Simulation summary

r2SCAN+D3(BJ) run on Janus SnSSe [P3m1], sheet, 2 layers finished: hole mass (harmonic mean over directions) = 0.424 m_e
optB88-vdW run on monoclinic CrN4Ti3 [C2/m], (010) surface plane, 5.9 Å film (remark: doubtful: it includes the strain energy of another functional's geometry) finished: surface energy = 2.9 J/m2